monoclinic As2 Co1 Fe1 Zr4 (#6) was studied in r2SCAN, where its max. atomic-sphere spin moment m_s equals 2.17 μ_B.